crystal  symmetry  theory  remark  result
NaSmW2O8  I-4  r2SCAN+rVV10  -  rigidity modulus 36 GPa; Young modulus 95 GPa
rhombohedral BaBiO3  R-3  r2SCAN  -  net magnetization 0.00 μB per atom
Dy2MgTiO6 (dysprosium magnesium titanium oxide)  P2_1/c, monoclinic  HSE06  4f levels left out  calculated minimum vertical gap between the valence and conduction bands 5.15 eV
BaCuScTe3  Cmcm  r2SCAN  -  heat of formation -1.36 eV/atom